We ran r2SCAN on a (001)-oriented surface of MoFeSi2 (P21) (9.4 Å film) and found that its magnetic moment is 0.62 μB per atom.

When NbRuO4 (Cmmm) is calculated with PBEsol, the lattice constant a is 6.495 Å, the lattice constant b is 6.597 Å, the lattice constant c is 3.093 Å, the density is 6.465 g/cm³, the mean distance to the nearest neighbour is 1.997 Å and the shortest distance between two atoms is 1.991 Å.

We ran LDA on GeBi2Te4 (R-3m) and found that its formation energy is -0.16 eV per atom. Measurements on it find a formation enthalpy of -114 kJ/mol.

We ran r²SCAN+D3(BJ) on a nanosheet of BiSbTe3 (P21/m) (1 layer) and found that its electron affinity is 4.24 eV.

We ran r2SCAN on a neutral Sn-site vacancy (V_Sn) (site 1 of 3) in ordered Sn0.5Si0.5C (P3m1) (36-atom cell) (remark: doubtful: the moment doesn't fit the electron count, so bands are partly filled on this k-mesh) and found that its net spin moment of the cell is 3 μB and its largest spin moment on one atom is 0.380 μB.

We ran HSE06 on the (010) surface of ZrSiN2O (Cc) (8.6 Å film) and found that its electron affinity is 3.08 eV.

We ran PBE on a (110)-oriented surface of NiFe2Co3 (Pmm2) (8.1 Å film) and found that its magnetic moment is 1.83 μB per atom.

We ran PBEsol on Al4B2As3Sb3 (P3m1) and found that its lattice constant a is 3.965 Å and its lattice constant c is 19.88 Å.

When neutral interstitial O (O_i) in TiZrBa2O6 (P4mm) (30-atom cell) is calculated with PBEsol, the largest shift of a host atom is 0.615 Å.

We ran PET-OMat-S (machine-learned potential) on Ge5C3 (Cm) and found that its volume is 14.8 Å³ per atom.

When a (110)-oriented surface of Al5Ni2IrRu2 (P4mm) (4.2 Å film) is calculated with PBEsol, the density of states within about 0.2 eV of the Fermi level is 0.965 states/eV per atom.

We ran revPBE on a (10-10)-oriented surface of β-Nb2N (P-31m) (13.7 Å film) (remark: doubtful: it includes the strain energy of another functional's geometry) and found that its surface energy is 2.63 J/m².